Relaxed structures from a DFT study of HCl adsorbed on Mo(110) precovered with 5.3 Cl per nm²

They can include metastable forms and reference structures, such as a clean host or a free molecule. Learned potentials proposed many of the starting structures, and made any amorphous part.

A slab (Cl7HMo64), relaxed in rev-vdW-DF2 with the first 32 atoms held:
72
Lattice="10.9074 0 0 -3.6358 10.2836 0 0 0 25" pbc="T T F"
Mo 0 0 6
Mo 2.727 0 6
Mo 5.454 0 6
Mo 8.181 0 6
Mo -0.909 2.571 6
Mo 1.818 2.571 6
Mo 4.545 2.571 6
Mo 7.272 2.571 6
Mo -1.818 5.142 6
Mo 0.909 5.142 6
Mo 3.636 5.142 6
Mo 6.363 5.142 6
Mo -2.727 7.713 6
Mo 0 7.713 6
Mo 2.727 7.713 6
Mo 5.454 7.713 6
Mo 0.909 1.285 8.226
Mo 3.636 1.285 8.226
Mo 6.363 1.285 8.226
Mo 9.089 1.285 8.226
Mo 0 3.856 8.226
Mo 2.727 3.856 8.226
Mo 5.454 3.856 8.226
Mo 8.181 3.856 8.226
Mo -0.909 6.427 8.226
Mo 1.818 6.427 8.226
Mo 4.545 6.427 8.226
Mo 7.272 6.427 8.226
Mo -1.818 8.998 8.226
Mo 0.909 8.998 8.226
Mo 3.636 8.998 8.226
Mo 6.363 8.998 8.226
Mo 7.272 2.59 10.428
Mo 9.089 5.123 10.425
Mo -0.904 10.265 10.45
Mo 0 0.007 10.462
Mo 5.46 0.009 10.463
Mo 1.829 2.577 10.472
Mo 4.537 2.575 10.473
Mo 9.984 2.567 10.462
Mo 0.916 5.138 10.474
Mo 3.625 5.136 10.472
Mo 6.377 5.144 10.46
Mo -0.006 7.705 10.462
Mo 2.722 7.732 10.451
Mo 5.453 7.705 10.46
Mo 8.168 7.717 10.482
Mo 4.557 10.28 10.484
Mo 0.928 1.221 12.628
Mo 6.386 1.23 12.621
Mo 3.551 1.322 12.614
Mo 9.004 1.338 12.593
Mo 5.464 3.781 12.562
Mo -0.014 3.934 12.566
Mo 1.902 6.39 12.614
Mo 7.358 6.378 12.586
Mo -0.936 6.482 12.622
Mo 4.527 6.492 12.628
Mo -1.824 9.039 12.606
Mo 3.645 8.956 12.607
Mo 2.726 3.856 12.734
Mo 8.183 3.854 12.692
Mo 0.908 8.998 12.713
Mo 6.36 8.997 12.719
Cl 10.281 0.541 14.565
Cl 4.153 2.878 14.598
Cl 1.3 4.833 14.601
Cl 6.09 7.164 14.573
Cl -0.655 8.093 14.6
Cl 2.47 9.9 14.594
Cl 8.137 3.774 15.338
H 8.427 5.022 15.6
